Formula	Space group	System	Functional	E_vac − E_VBM [eV]
ThCl4 (thorium chloride)	I41/a	(1 0 0) facet, 9.7 Å film	HISS	9.8